Task: estimate the PBEsol result for GeSnTeSe in Cm, no. 8.
Answer: energy of formation -0.23 eV per atom

Task: estimate the SCAN result for Ca2PdCuP2 in P-6m2.
Answer: energy of formation -1.06 eV per atom

Q: What does r²SCAN give for Sc$_{4}$AuGa$_{3}$ in P4/mmm, no. 123?
A: The energy of formation is -0.71 eV per atom.

Q: What does r²SCAN give for SrCuGe in P-6m2, no. 187?
A: The energy of formation is -0.46 eV per atom.

Q: What does HSE06 give for NiAu$_{3}$Al$_{8}$ in Pm-3m, no. 221?
A: The energy of formation is -0.47 eV per atom.

Q: What does r²SCAN+rVV10 give for Sr$_{3}$GeO$_{5}$ in P-43m, no. 215?
A: The energy of formation is -2.81 eV per atom.

Task: estimate the GAM result for V$_{3}$RuN in Pm-3m, no. 221.
Answer: energy of formation -0.28 eV per atom

Q: What does PBEsol give for HgGa$_{4}$Bi$_{4}$Se in R3m, no. 160?
A: The energy of formation is -0.01 eV per atom.

Q: What does HSE06 give for VMo$_{3}$N$_{4}$ in P-3m1, no. 164?
A: The energy of formation is -0.58 eV per atom.

Task: estimate the PET-MAD-S 1.6 (machine-learned potential) result for IrSbSe in Pmn2$_{1}$, no. 31.
Answer: energy of formation -0.53 eV per atom

Task: estimate the r²SCAN+rVV10+SOC result for Tl$_{2}$Ga$_{2}$Se$_{3}$Te in R3m, no. 160.
Answer: energy of formation -0.36 eV per atom

Q: What does HSE06 give for Mg$_{4}$Cu$_{3}$Ga in P4/mmm, no. 123?
A: The energy of formation is -0.10 eV per atom.

Task: estimate the HSE06 result for La$_{2}$Rh in R-3m, no. 166 (remark: doubtful: it includes the strain energy of another functional's geometry).
Answer: energy of formation -0.69 eV per atom

Task: estimate the RPA@r²SCAN result for RbSnH in P2$_{1}$/m, no. 11.
Answer: energy of formation -0.23 eV per atom

Task: estimate the PBEsol+D3(BJ) result for Sr$_{5}$MgSe$_{5}$S in Cm, no. 8 (remark: doubtful: it includes the strain energy of another functional's geometry).
Answer: energy of formation -1.96 eV per atom

Q: What does HSE06 give for SnHgS$_{2}$ in P3m1, no. 156 (remark: doubtful: it relaxed to a cell whose proportions differ from the given one's by over 8%)?
A: The energy of formation is -0.30 eV per atom.

Q: What does PBEsol give for MgZrPdAg in F-43m, no. 216?
A: The energy of formation is -0.41 eV per atom.

Q: What does optB88-vdW give for LaPdZnPb2 in I-4m2?
A: The energy of formation is -0.29 eV per atom.

Q: What does SCAN give for Ge$_{6}$S$_{5}$Te in C2/m, no. 12 (remark: doubtful: it includes the strain energy of another functional's geometry)?
A: The energy of formation is -0.14 eV per atom.

Q: What does SCAN give for Ta2NbSb in P42/mmc (remark: doubtful: it includes the strain energy of another functional's geometry)?
A: The energy of formation is -0.25 eV per atom.

Q: What does WC give for double perovskite Ba2ScTaO6 in Fm-3m?
A: The energy of formation is -3.43 eV per atom.

Q: What does r²SCAN give for K$_{2}$ScTlI$_{6}$ in R3, no. 146?
A: The energy of formation is -1.54 eV per atom.

Task: estimate the MS2 result for RbKMg$_{2}$Sb$_{2}$ in P4mm, no. 99 (remark: doubtful: it includes the strain energy of another functional's geometry).
Answer: energy of formation -0.61 eV per atom

Q: What does PBEsol give for CaNiAgSi$_{2}$ in I-4m2, no. 119?
A: The energy of formation is -0.43 eV per atom.